Computed values

According to ωB97M(2)//PBE0-D3(BJ), the gas-phase reaction BBr3 → BBr2 + Br (remark: not checked against measurements) has a reaction enthalpy ΔrH at T = 298 K of 415.6 kJ mol⁻¹.

At the r2SCAN+rVV10 level, a Ti atom (in C4H12N2Ti; bonded to 2 N, and to 3 O of the surface) of the adsorbed product of the step O-H* + O-Ti(NMe2)3* → (O)2Ti(NMe2)2* + HNMe2 (earlier: Ti(NMe2)4 binds at O-H and loses NMe2 as HNMe2) on hydroxylated anatase TiO₂(001) at a terminal OH coverage of 4.7 nm⁻² (θ = 0.78 nm⁻²) (remark: the real surface's full reconstruction is left out; the product may have lower forms) shows a minimum Ti–N bond length of 1.92 Å, a longest Ti–N bond of 2.03 Å, a shortest Ti–O_surf bond distance of 1.88 Å, a longest Ti–O(surf) bond length of 2.07 Å and a vertical position with respect to the top non-H surface atom prior to adsorption of 0.3 Å.

At the HSE06 on r2SCAN geometries level, an O atom (bonded to 3 In and 1 Ga at 2.06 to 2.28 Å) in non-crystalline In–Ga–Zn oxide with [In]:[Ga]:[Zn] = 2:1:1 (defect-free, melt-quenched sample 1) (remark: such values missed their lab check; a learned potential made the glass) shows a ¹⁷O quadrupole coupling constant (C_Q) of -1.97 MHz.

At the LAK level, NiAs-type BiNi (No. 194) (remark: not checked against measurements) shows a Sharvin conductance per unit area through the (0001) plane of 0.804 ×10¹⁵ S/m², a Sharvin conductance per unit area through the (101̄0) plane of 0.834 ×10¹⁵ S/m², a Sharvin conductance per unit area through the (112̄0) plane of 0.855 ×10¹⁵ S/m², a Sharvin conductance per unit area through the (101̄1) plane of 0.812 ×10¹⁵ S/m² and an average Sharvin conductance per unit area over all plane orientations of 0.813 ×10¹⁵ S/m².

At the DD-r2SCAN + one-dimensional multiphonon theory with HSE06 coupling level, Lu on Hf's site in monoclinic HfO2 (P21/c) (net spin 2 μB at charge +1 and 1 μB at charge 0) (remark: the same atoms are lower as another defect; the host also self-traps holes; from an extrapolated curve; near or past the s-wave limit, so it only shows fast capture; such values missed their lab check badly, and real capture can be far faster) shows a direct MPE hole capture cross section at 300 K (initial charge 0) of 1.4e-14 cm².

According to r2SCAN-D4//ωB97X-D3(BJ), the SiH₂⁺ + SiH₃ + 2e⁻ channel in electron ionization of gas-phase Si₂H₅ (remark: not checked against measurements) has a 0 K thermochemical threshold energy of 11.52 eV.

According to transition-state theory on optB88-vdW//r2SCAN+rVV10, the reaction Ru(acac)2(CO)2 → Ru(acac)(CO)2* + acac* (Ru(acac)2(CO)2 = bis(acetylacetonato)dicarbonylruthenium) at a full inhibitor layer of (dimethylamino)trimethylsilane (bound by SiMe3(NMe2) → SiC5H14N* + ½ H2; 1.9 per nm²) on bare Ru(0001) surface (A = 1.57 nm², P = 10 Pa) (remark: not checked against measurements; from a constrained structure, not a true saddle; the inhibitors move aside, over an unknown barrier; with estimated vibrations) has a log10 of the first-order rate constant for reaction of the adsorbed species, in s⁻¹, at 250 °C of 1.1.

According to rev-vdW-DF2, N(CH₃)₂(a) → CH₃NCH₂(a) + H(a) on the Mo(110) facet has a TS C···H distance (bond cleavage) of 1.40 Å, a magnitude of the imaginary frequency at the transition state in the rigid-slab approximation of 700 cm^-1, a q_ads(TS), net Bader charge of -0.67 e and a ZPE correction to Ea,fwd of -0.16 eV.

At the rev-vdW-DF2 level, a bilayer of WSSe (Se-W-S from the bottom) on MoSSe (Se-Mo-S from the bottom) in AbA AbA stacking (anion positions in capital letters, lowest plane first, strained to remove the lattice mismatch) (remark: not checked against measurements; sensitive to the choice of valence shells) shows a relative energy with respect to AbA BcB stacking of 68.19 meV per unit cell and a van der Waals gap (distance between facing atomic planes) of 3.701 Å.

At the DFT (PBEsol) level, the band of the rock of CH3 bonded to N (the 3rd highest in wavenumber of 4 such; one mode per cell) at the reacting site after the step SiMe3(NMe2) → SiMe3* + NMe2* on bare AlN(10-10) (0.9 nm² cell) (remark: the product may have lower forms) shows a harmonic frequency of 1051 cm^-1.

According to CCSD(T)//PBE0-D3(BJ), the gas-phase reaction Fe(C6H6)(chd) → Fe(chd) + C6H6 (chd: 1,3-cyclohexadiene) (remark: not checked against measurements; a large T1 diagnostic; the program warned about an electronic state) has a bond dissociation enthalpy, ΔH_298 of 324.0 kJ mol⁻¹.

At the CCSD(T)//ωB97X-D3(BJ) level, gas-phase dissociative attachment (e + Al(NH₃) → NH₃ + Al⁻) (remark: not checked against measurements; a structure keeps a stray imaginary mode) shows a 0 K thermochemical threshold energy of 0.05 eV.

At the RPBE//r2SCAN+rVV10 level, the reaction MoO2(acac)2 → MoO2(acac)* + acac* (MoO2(acac)2 = bis(acetylacetonato)dioxomolybdenum) on bare W(110) surface (lateral cell area: 1.48 nm²) (remark: not checked against measurements; other bonds change too) shows a reaction energy from the separated reactants to the adsorbed products, with the surface annealed of -2.34 eV.

At the r2SCAN meta-GGA level, oxygen vacancy in 3:1:2 amorphous In-Ga-Zn oxide (In:Ga:Zn cation ratio) (N = 168 atoms, sample 5) (remark: a learned potential made the glass; not checked against measurements) shows an activation energy for long-range migration out of the deepest trap site, charge +2 of 1.07 eV.

According to transition-state theory on rev-vdW-DF2//r2SCAN+rVV10, tricarbonyl(cycloheptatriene)molybdenum adsorbed on amorphous Si₃N₄ surface with 4.3 NH₂ nm⁻² and 4.3 NH nm⁻² (A = 1.16 nm², P = 10 Pa) (remark: not checked against measurements; one patch of a glass that a learned potential made; the slab has a lower form) has a lg θeq for molecular adsorption at 250 °C, with no reactions considered of -7.1.

According to r2SCAN+rVV10, HNMe2 adsorbed on fluorinated β-Ga2O3(010), with 2.9 terminal F and 8.7 bridging F per nm² (0.73 intact molecules per nm²) (remark: the surface is metastable, as it has a lower form) has an energy cost of deforming the surface to its adsorbed geometry of 0.74 eV, an E_def(adsorbate) of 0.09 eV, an adsorbate-surface interaction energy E_int at the adsorbed geometry of -3.14 eV and a nonlocal correlation contribution to the adsorption energy (dispersion) of -0.28 eV.

At the r2SCAN+rVV10 level, Ru_1 on Ag(100) shows a nearest-neighbor Ag distance at the lowest-energy site of 2.66 Å, a perpendicular height over the clean surface's highest atom, in the most favorable site of 1.56 Å, a net Bader charge at the lowest-energy adsorption site of 0.11 e and an unsigned Hirshfeld spin moment of the adatom in its ground-state adsorption site of 2.54 Bohr magnetons.

According to PBE0-D3(BJ)//ωB97X-D3(BJ), the reactant complex of the gas-phase abstraction Ru(chd)(CO)3 + H → Ru(cyclo[CH2CHCHCHCHCH])(CO)3 + H2 (doublet; chd: 1,3-cyclohexadiene) (remark: not checked against measurements) has an enthalpy change from the free reactants at 298 K of -87.2 kJ mol⁻¹.

According to rev-vdW-DF2, the transition state for diffusion of O into the Si-terminated C54-TiSi2(111) surface (axes a < b < c, the most weakly bound atom of an adsorbed layer of 10.3 O atoms/nm² (7 per cell), with the others left on the surface, between its most stable site up to 2.15 Å deep and that 2.15 to 4.3 Å deep) (remark: the clean surface is partly reconstructed) has a maximum displacement of a substrate atom due to all O atoms in the supercell of 1.12 Å and a substrate distortion energy E_dist per cell from all oxygen atoms combined of 4.53 eV.

According to r2SCAN+rVV10, ML CuInP₂S₆ (CuInP₂S₆ prototype) (εxx = εyy = -4%, uniform P → −P switching in a fixed cell) (remark: not checked against measurements) has a switching barrier of 86.85 meV per 10-atom cell.

According to ωB97M-V//ωB97X-D3(BJ), gaseous Bi(NH2)2 (name: diamidobismuth) has a contribution of bismuth 6p atomic orbitals to the molecular orbital that loses an electron on vertical ionization of 80 %, a contribution of nitrogen 2p atomic orbitals to the molecular orbital that loses an electron on vertical ionization of 15 % and a r_rms (ionized orbital, vertical ionization) of 1.9 Å.

At the HSE06-D3(BJ)//r2SCAN+rVV10 level, the reaction Si3H8(g) → SiH(SiH3)2* + H* (dissociative adsorption) at two bonded surface atoms (bare Ge and bare Ge) on otherwise H-saturated Ge(110) (1.36 nm² slab cell) (remark: not checked against measurements) shows an adsorption energy prior to reaction, negative for binding of -0.77 eV and a product energy referenced to the separated reactants of -2.07 eV.

According to r2SCAN+rVV10, the reaction B-O + H2O → B-OH + H-O of one molecule with one B-O bond in boron-doped amorphous silica (4 B per 15 Si, Si₃₀B₈O₇₂ supercell) (at one 1.36 Å bond chosen for a low-energy saddle point, where the B under attack has 3 O neighbours and the leaving O has 1 B and 1 Si, its other bond lying at 141° to this one) (remark: the glass is a bond-switching model) has a computed band gap at Γ of the host cell before the molecule is added of 6.20 eV, a computed Eg(Γ) of the cell in the reactant complex of 5.79 eV, a computed E_LUMO − E_HOMO at Γ for the TS cell of 6.15 eV and a computed Eg (supercell, Γ, product state) of 6.29 eV.

At the ωB97M-V/C-PCM//B3LYP-D4 level, aqueous-phase scission of the tin–oxygen bond in Sn(OH)₃-OSn(OH)₃ (a molecular model for SnO₂) by H₂O₂ (whose oxygen–oxygen bond stays intact) (extra explicit waters: 3, etchant: 1 M, path: new group binds to the metal first) (remark: this method missed its lab check; includes the metal's uptake of water; the metal may hold too few waters; forms with a further bridge, which can be much lower, were left out) shows a relative Gibbs energy of the post-reaction complex (25 °C, separated reactants as zero) of -29.4 kJ mol⁻¹.

At the B2GP-PLYP-D3(BJ)//ωB97X-D3(BJ) level, the gas-phase ion-pair formation e⁻ + GaH2(OSiMe3) → GaH(OSiMe3)⁺ (rearranged) + H⁻ + e⁻ (remark: not checked against measurements) shows a 0 K thermochemical threshold energy of 9.56 eV.

According to r2SCAN on r2SCAN+rVV10 geometries, a complex of one Hf-site Al dopant and one O vacancy at the (011)-oriented head-to-tail 90° domain wall of polar orthorhombic HfO₂ (Pca21) (a twin that exchanges b and c, by the operation (a,c,b), charge +1, defect at (0, 0, 0) and (0.25, -0.25, -0.25) of the non-polar parent's cell, 3-fold O site, one defect per 74 Å² of wall, wall moving with oxygen staying in its cation tetrahedron) (remark: not checked against measurements) has an Eb of the pristine domain wall (same wall area) of 0.064 eV.

At the DFT-LDA level, polar orthorhombic (Pca21) Hf0.5Zr0.5O2 with Ce on 18.8% of the cation sites (stress-free, one quasi-random Hf13Zr13Ce6O64 cell, uniform polarization reversal with the polar and spacer layers swapping roles) (remark: the same calculation in r2SCAN+rVV10 missed its lab check; real films switch at far lower fields) shows an intrinsic coercive field from the maximum slope of the switching path, forward of 5.4 MV/cm and an intrinsic Ec from the steepest slope of the path (backward) of 5.2 MV/cm.

According to B2GP-PLYP-D3(BJ)//ωB97X-D3(BJ), the gas-phase dissociative ionization e⁻ + W(iPr)F5 → W(iPr)F4 + F⁺ + 2 e⁻ (remark: not checked against measurements) has a 0 K thermochemical threshold energy of 21.67 eV.

At the DFT-LDA level, polar orthorhombic (Pca21) ZrO₂ with Sn on 6.25% of the cation sites (zero stress, single Zr₃₀Sn₂O₆₄ SQS, single domain, axis 1 ∥ long axis, axis 3 ∥ P (fluorite reference)) (remark: not checked against measurements) shows an e33 piezoelectric coefficient of -1.97 C/m², an e31 piezoelectric coefficient of -1.62 C/m², an e32 piezoelectric coefficient of -1.83 C/m², an e15 piezoelectric coefficient of -0.24 C/m² and an e24 piezoelectric coefficient of 0.69 C/m².

At the r2SCAN+rVV10//rev-vdW-DF2 level, CF₄(a) → CF₃(a) + F(a) on the Rh(111) facet (remark: not checked against measurements; the slab's lower magnetic state isn't used) shows a ΔrE for separately adsorbed species of -0.36 eV.

According to transition-state theory on r2SCAN+rVV10, an individual Mo adatom on Cu(110) at +3% (tensile) in-plane biaxial strain (remark: not checked against measurements; the adatom is metastable, as it's lower once it enters or rearranges the surface) has a site-to-site jump frequency per path along the easiest direction at 25 °C of 5.5e+09 s⁻¹, a site-to-site jump frequency per path along the easiest direction at 100 °C of 1.7e+10 s⁻¹ and a site-to-site jump frequency per path along the easiest direction at 250 °C of 6.1e+10 s⁻¹.

At the harmonic transition-state theory on r2SCAN+rVV10//rev-vdW-DF2 level, the breakup of surface-bound TiNI₂ into surface-bound TiI₂ and N fragments on (100)-oriented, N/Ti-terminated TiN (remark: the same calculation in rev-vdW-DF2 missed its lab check on barriers; a much lower path may exist) shows a log10(k1/s⁻¹), forward step, T = 200 °C of -25.7, a log10(k1/s⁻¹), forward step, T = 300 °C of -19.0, a log10(k1/s⁻¹), forward step, T = 400 °C of -14.3 and a log10 of the reverse rate coefficient in s⁻¹ per surface site at 300 °C, for unit coverages of the reacting species of 7.0.